According to PBEsol on HSE06 geometries, an yttrium–hafnium defect pair (Y_{Al}–Hf_{Al}) in wurtzite AlN (charge -1, spin 1, about Cs symmetry) has a N↑ − N↓ summed over all Al atoms of 0.48 electrons, a N↑ − N↓ summed over all Hf atoms of 0.58 electrons, a N↑ − N↓ summed over all N atoms of 0.58 electrons and a N↑ − N↓ summed over all Y atoms of 0.35 electrons.
According to HSE06, La on Al's site next to interstitial O in alpha-Al2O3 in R-3c (charge +2, spin 1, about C1 symmetry) has a N↑ − N↓ summed over all Al atoms of -0.01 electrons, a N↑ − N↓ summed over all La atoms of 0.02 electrons and a N↑ − N↓ summed over all O atoms of 1.99 electrons.